Crystal  System  Theory  Remark  Result
SiO2 in the amorphous state  reaction Si-O + H2O → Si-OH + H-O of one molecule with one Si-O bond, scission of a representative 1.63 Å bond, with 4 O around the attacked silicon and 2 Si subtending 126° at the leaving oxygen  transition-state theory on r²SCAN+rVV10  not checked against measurements; a learned potential made the glass; no tunnelling or back reaction  lg A at 25 °C (prefactor A in s⁻¹, incl. ZPVE contribution) 13.5; log10 of the first-order rate constant in s⁻¹ at 400 °C for a molecule adjacent to the bond -1.1; log10(r/s⁻¹) for the per-bond rate r at 400 °C and an equilibrium gas pressure of 1 bar -4.9; lg A at 400 °C (prefactor A in s⁻¹, incl. ZPVE contribution) 12.6; log10 of the first-order rate constant in s⁻¹ at 900 °C for a molecule adjacent to the bond 4.4; log10(r/s⁻¹) for the per-bond rate r at 900 °C and an equilibrium gas pressure of 1 bar -0.6
a-SiBCN containing 8 at.% H (Si28B24N54C8H10 cell)  reaction B-N + H2 → B-H + H-N of one molecule with one B-N bond, attack on B bonded to 2 N and 1 C at one representative 1.49 Å bond, displacing N bonded to 1 B and 2 Si at 104° and 129° to the breaking bond  transition-state theory on r²SCAN+rVV10  not checked against measurements; the glass is a bond-switching model; other bonds change too; no tunnelling or back reaction  lg A at 25 °C (prefactor A in s⁻¹, incl. ZPVE contribution) 9.1; lg A at 400 °C (prefactor A in s⁻¹, incl. ZPVE contribution) 9.3; lg A at 900 °C (prefactor A in s⁻¹, incl. ZPVE contribution) 9.2
a-SiCN:H with 39 at.% H (modeled as Si36N22C28H54)  reaction Si-C + HF → Si-F + H-C of one molecule with one Si-C bond, attack on one representative Si center with 1 H, 1 N and 2 C neighbors, breaking its 1.85 Å bond to C with 1 H and 3 Si neighbors at 106°, 110° and 116° to that bond  transition-state theory on r²SCAN+rVV10  not checked against measurements; the glass is a bond-switching model; no tunnelling or back reaction  lg A at 900 °C (prefactor A in s⁻¹, incl. ZPVE contribution) 12.6
porous organosilicate glass (SiCOH) with two methyl groups to three Si (modelled as Si27C18O45H54)  reaction Si-CH3 + HCl → Si-Cl + CH4 of one molecule with one Si-CH3 bond, at one 1.84 Å bond picked for a low transition state, with the attacked Si bonded to O at 1.62, O at 1.62, O at 1.63 and C at 1.84 Å, and the leaving C to 3 H and 1 Si at angles of 111°, 111° and 112° to the bond  transition-state theory on r²SCAN+rVV10  not checked against measurements; the glass is a bond-switching model; no tunnelling or back reaction  lg A at 25 °C (prefactor A in s⁻¹, incl. ZPVE contribution) 11.9; log10 of the first-order rate constant in s⁻¹ at 400 °C for a molecule adjacent to the bond -1.8; log10(r/s⁻¹) for the per-bond rate r at 400 °C and an equilibrium gas pressure of 1 bar -5.8; lg A at 400 °C (prefactor A in s⁻¹, incl. ZPVE contribution) 11.9; log10 of the first-order rate constant in s⁻¹ at 900 °C for a molecule adjacent to the bond 4.0; log10(r/s⁻¹) for the per-bond rate r at 900 °C and an equilibrium gas pressure of 1 bar -0.9
amorphous Si4O5N2  reaction Si-N + H2O → Si-OH + H-N of one molecule with one Si-N bond, at one 1.84 Å bond picked for a low transition state and for a low product, with the attacked Si bonded to 3 O and 1 N, and the leaving N to 3 Si at angles of 110° and 142° to the bond  transition-state theory on r²SCAN+rVV10  not checked against measurements; a learned potential made the glass; rough, as the saddle's unstable mode wasn't resolved; no tunnelling or back reaction  lg A at 25 °C (prefactor A in s⁻¹, incl. ZPVE contribution) 13.2; log10 of the first-order rate constant in s⁻¹ at 400 °C for a molecule adjacent to the bond 11.1; log10(r/s⁻¹) for the per-bond rate r at 400 °C and an equilibrium gas pressure of 1 bar 3.8; lg A at 400 °C (prefactor A in s⁻¹, incl. ZPVE contribution) 13.1; log10 of the first-order rate constant in s⁻¹ at 900 °C for a molecule adjacent to the bond 11.9; log10(r/s⁻¹) for the per-bond rate r at 900 °C and an equilibrium gas pressure of 1 bar 4.2
a-SiOCN containing 11 at.% H (Si40O40N18C10H14 cell)  reaction Si-O + NH3 → Si-NH2 + H-O of one molecule with one Si-O bond, one typical bond, r = 1.62 Å, θ(Si–O–Si) = 120°, nearest neighbors of attacked Si: 3 O and 1 N, of leaving O: 2 Si  transition-state theory on r²SCAN+rVV10  not checked against measurements; the glass is a bond-switching model; the attacked bond doesn't fully break; no tunnelling or back reaction  lg A at 25 °C (prefactor A in s⁻¹, incl. ZPVE contribution) 11.8; log10 of the first-order rate constant in s⁻¹ at 400 °C for a molecule adjacent to the bond -12.0; log10(r/s⁻¹) for the per-bond rate r at 400 °C and an equilibrium gas pressure of 1 bar -14.2; lg A at 400 °C (prefactor A in s⁻¹, incl. ZPVE contribution) 11.2; log10 of the first-order rate constant in s⁻¹ at 900 °C for a molecule adjacent to the bond -2.3; log10(r/s⁻¹) for the per-bond rate r at 900 °C and an equilibrium gas pressure of 1 bar -6.0
borosilicate glass with an atomic ratio B:Si = 4:15 (modeled as Si30B8O72)  reaction B-O + HF → B-F + H-O of one molecule with one B-O bond, one site picked for a low-lying product, d(B–O) = 1.38 Å, ∠B–O–B = 130°, attacked B bound to 3 O, leaving O to 2 B  transition-state theory on r²SCAN+rVV10  not checked against measurements; the glass is a bond-switching model; no tunnelling or back reaction  lg A at 25 °C (prefactor A in s⁻¹, incl. ZPVE contribution) 13.9; log10 of the first-order rate constant in s⁻¹ at 400 °C for a molecule adjacent to the bond 6.8; log10(r/s⁻¹) for the per-bond rate r at 400 °C and an equilibrium gas pressure of 1 bar 2.9; lg A at 400 °C (prefactor A in s⁻¹, incl. ZPVE contribution) 13.0; log10 of the first-order rate constant in s⁻¹ at 900 °C for a molecule adjacent to the bond 9.1; log10(r/s⁻¹) for the per-bond rate r at 900 °C and an equilibrium gas pressure of 1 bar 4.1
Al2O3 in the amorphous state  reaction Al-O + H2 → Al-H + H-O of one molecule with one Al-O bond, for one representative 1.83 Å Al–O bond, attacked Al coordinated by 5 O, leaving O by 3 Al, at 98° and 107° to the breaking bond  transition-state theory on r²SCAN+rVV10  not checked against measurements; a learned potential made the glass; includes the molecule's move from another atom, where it may react more easily; no tunnelling or back reaction  lg A at 25 °C (prefactor A in s⁻¹, incl. ZPVE contribution) 13.3; lg A at 400 °C (prefactor A in s⁻¹, incl. ZPVE contribution) 13.2; lg A at 900 °C (prefactor A in s⁻¹, incl. ZPVE contribution) 13.2
a-C:H with 36 at.% H (modeled as C96H54)  reaction C=C + H2O → C(OH)-CH of one molecule with one C=C bond, at one 1.34 Å bond picked for a low transition state, with the attacked C bonded to 3 C, and the double bond's other C to 1 H and 2 C at angles of 116° and 128° to the bond  transition-state theory on r²SCAN+rVV10  not checked against measurements; the glass is a bond-switching model; no tunnelling or back reaction  lg A at 25 °C (prefactor A in s⁻¹, incl. ZPVE contribution) 15.0; log10 of the first-order rate constant in s⁻¹ at 400 °C for a molecule adjacent to the bond 0.4; log10(r/s⁻¹) for the per-bond rate r at 400 °C and an equilibrium gas pressure of 1 bar -4.4; lg A at 400 °C (prefactor A in s⁻¹, incl. ZPVE contribution) 13.9; log10 of the first-order rate constant in s⁻¹ at 900 °C for a molecule adjacent to the bond 5.8; log10(r/s⁻¹) for the per-bond rate r at 900 °C and an equilibrium gas pressure of 1 bar 0.1
B- and P-doped silica glass with B:P:Si = 3:2:14 (simulated as Si28B6P4O75)  reaction Si-O + H2O → Si-OH + H-O of one molecule with one Si-O bond, single 1.62 Å bond picked for low TS energy, attacked Si 4-fold coordinated by O, leaving O 2-fold coordinated by Si, bond angle at that O 144°  transition-state theory on r²SCAN+rVV10  not checked against measurements; the glass is a bond-switching model; no tunnelling or back reaction  lg A at 25 °C (prefactor A in s⁻¹, incl. ZPVE contribution) 13.0; log10 of the first-order rate constant in s⁻¹ at 400 °C for a molecule adjacent to the bond 5.1; log10(r/s⁻¹) for the per-bond rate r at 400 °C and an equilibrium gas pressure of 1 bar 1.9; lg A at 400 °C (prefactor A in s⁻¹, incl. ZPVE contribution) 11.8; log10 of the first-order rate constant in s⁻¹ at 900 °C for a molecule adjacent to the bond 7.6; log10(r/s⁻¹) for the per-bond rate r at 900 °C and an equilibrium gas pressure of 1 bar 3.3
carbon-bridged OSG (SiCOH) with bridging CH2:O = 1:3 (model Si32C16O48H32)  reaction Si-C + HF → Si-F + H-C of one molecule with one Si-C bond, one site picked for a low-lying TS, d(Si–C) = 1.85 Å, attacked Si bound to 2 O + 2 C, leaving C to 2 H + 2 Si, ∠Si–C–X = 107°, 108°, 120°  transition-state theory on r²SCAN+rVV10  not checked against measurements; the glass is a bond-switching model; no tunnelling or back reaction  lg A at 25 °C (prefactor A in s⁻¹, incl. ZPVE contribution) 13.5; log10 of the first-order rate constant in s⁻¹ at 400 °C for a molecule adjacent to the bond 0.7; log10(r/s⁻¹) for the per-bond rate r at 400 °C and an equilibrium gas pressure of 1 bar -2.3; lg A at 400 °C (prefactor A in s⁻¹, incl. ZPVE contribution) 12.7; log10 of the first-order rate constant in s⁻¹ at 900 °C for a molecule adjacent to the bond 5.5; log10(r/s⁻¹) for the per-bond rate r at 900 °C and an equilibrium gas pressure of 1 bar 1.1
amorphous silicon nitride with excess silicon and 13 at.% incorporated H (SiN:H, simulated as Si52N56H16)  reaction Si-Si + H2O → Si-OH + H-Si of one molecule with one Si-Si bond, one typical bond, r = 2.58 Å, attacked Si with CN_N = 3 and CN_Si = 1, leaving Si with CN_N = 3 and CN_Si = 1, leaving-atom angles to the bond 100°/117°/123°  transition-state theory on r²SCAN+rVV10  not checked against measurements; the glass is a bond-switching model; other bonds change too; the highest of 2 saddles; no tunnelling or back reaction  lg A at 25 °C (prefactor A in s⁻¹, incl. ZPVE contribution) 15.5; log10 of the first-order rate constant in s⁻¹ at 400 °C for a molecule adjacent to the bond 3.7; log10(r/s⁻¹) for the per-bond rate r at 400 °C and an equilibrium gas pressure of 1 bar -7.0; lg A at 400 °C (prefactor A in s⁻¹, incl. ZPVE contribution) 14.3; log10 of the first-order rate constant in s⁻¹ at 900 °C for a molecule adjacent to the bond 7.9; log10(r/s⁻¹) for the per-bond rate r at 900 °C and an equilibrium gas pressure of 1 bar -1.9
amorphous Si40C44H60 (SiC:H, [H] = 42 at.%)  reaction Si-C + HF → Si-F + H-C of one molecule with one Si-C bond, single typical site, bond length 1.89 Å, first shell of target Si: 4 C, of leaving C: 2 H and 2 Si, angles to the bond at C: 105°, 107°, 115°  transition-state theory on r²SCAN+rVV10  not checked against measurements; the glass is a bond-switching model; the highest of 2 saddles; a higher saddle may lie on the way; no tunnelling or back reaction  lg A at 25 °C (prefactor A in s⁻¹, incl. ZPVE contribution) 12.2; log10 of the first-order rate constant in s⁻¹ at 400 °C for a molecule adjacent to the bond -4.3; log10(r/s⁻¹) for the per-bond rate r at 400 °C and an equilibrium gas pressure of 1 bar -8.6; lg A at 400 °C (prefactor A in s⁻¹, incl. ZPVE contribution) 12.2; log10 of the first-order rate constant in s⁻¹ at 900 °C for a molecule adjacent to the bond 2.7; log10(r/s⁻¹) for the per-bond rate r at 900 °C and an equilibrium gas pressure of 1 bar -2.3
organosilicate glass (SiCOH) with one methyl group to each Si (modelled as Si22C22O33H66)  reaction Si-O + NH3 → Si-NH2 + H-O of one molecule with one Si-O bond, at one 1.65 Å bond picked for a low transition state and for a low product, with the attacked Si bonded to 3 O and 1 C, and the leaving O to 2 Si at an angle of 128° to the bond  transition-state theory on r²SCAN+rVV10  not checked against measurements; the glass is a bond-switching model; no tunnelling or back reaction  lg A at 25 °C (prefactor A in s⁻¹, incl. ZPVE contribution) 11.2; log10 of the first-order rate constant in s⁻¹ at 400 °C for a molecule adjacent to the bond 2.2; log10(r/s⁻¹) for the per-bond rate r at 400 °C and an equilibrium gas pressure of 1 bar -2.7; lg A at 400 °C (prefactor A in s⁻¹, incl. ZPVE contribution) 11.1; log10 of the first-order rate constant in s⁻¹ at 900 °C for a molecule adjacent to the bond 5.9; log10(r/s⁻¹) for the per-bond rate r at 900 °C and an equilibrium gas pressure of 1 bar 0.6
a-Si:H with 10 at.% H (H12Si108 model)  reaction Si-Si + NH3 → Si-NH2 + H-Si of one molecule with one Si-Si bond, at one representative 2.37 Å bond, attacked Si coordinated to 4 Si, leaving Si coordinated to 4 Si at 90°, 96° and 116° to that bond  transition-state theory on r²SCAN+rVV10  not checked against measurements; a learned potential made the glass; other bonds change too; the highest of 2 saddles; includes the molecule's move from another atom, where it may react more easily; no tunnelling or back reaction  lg A at 25 °C (prefactor A in s⁻¹, incl. ZPVE contribution) 12.7; log10 of the first-order rate constant in s⁻¹ at 400 °C for a molecule adjacent to the bond 6.7; lg A at 400 °C (prefactor A in s⁻¹, incl. ZPVE contribution) 12.7; log10 of the first-order rate constant in s⁻¹ at 900 °C for a molecule adjacent to the bond 9.2; lg A at 900 °C (prefactor A in s⁻¹, incl. ZPVE contribution) 12.7
MgAl2O4 in the amorphous state  reaction Al-O + H2O → Al-OH + H-O of one molecule with one Al-O bond, local geometry of one bond selected for a low transition state: length 1.83 Å, Al–O–Al angles involving it 112° and 131°, 4 O nearest neighbours at the attacked Al, 3 Al at the leaving O  transition-state theory on r²SCAN+rVV10  not checked against measurements; a learned potential made the glass; other bonds change too; no tunnelling or back reaction  lg A at 25 °C (prefactor A in s⁻¹, incl. ZPVE contribution) 13.8; lg A at 400 °C (prefactor A in s⁻¹, incl. ZPVE contribution) 13.4; lg A at 900 °C (prefactor A in s⁻¹, incl. ZPVE contribution) 13.3